Computed values

transition-state theory on r2SCAN+rVV10 gives (1-ethyl-1,4-cyclohexadiene)(ethylbenzene)ruthenium adsorbed on a full inhibitor layer of acetic acid (bound by AcOH + OH* → C2H3O2* + H2O; 3.4 per nm²) on amorphous SiO₂ with 4.1 OH/nm² (cell footprint 1.45 nm²) (remark: not checked against measurements; one patch of a glass that a learned potential made; the slab has a lower form; with estimated vibrations) an Arrhenius activation energy Ea,des for desorption of the intact molecule, T = 250 °C of 0.71 eV, a log₁₀ of the Arrhenius prefactor for desorption of the intact molecule, in s⁻¹, at 250 °C of 19.1, a lg(k_des/s⁻¹), molecular desorption, T = 150 °C of 10.6 and a lg(k_des/s⁻¹), molecular desorption, T = 250 °C of 12.3.

transition-state theory on ωB97M-V//r2SCAN+rVV10 predicts that bis(ethylcyclopentadienyl)ruthenium adsorbed on a full inhibitor layer of butanal (bound by butanal → C4H8O*; 0.9 per nm²) on amorphous Si3N4 with 4.3 NH2 and 4.3 NH per nm² (1.16 nm² cell) (remark: not checked against measurements; one patch of a glass that a learned potential made; the slab has a lower form; with estimated vibrations) has an Arrhenius activation energy Ea,des for desorption of the intact molecule, T = 250 °C of 1.09 eV, a lg(k_des/s⁻¹), molecular desorption, T = 150 °C of 5.2, a lg(k_des/s⁻¹), molecular desorption, T = 250 °C of 7.7 and a lg(k_des/s⁻¹), molecular desorption, T = 350 °C of 9.4.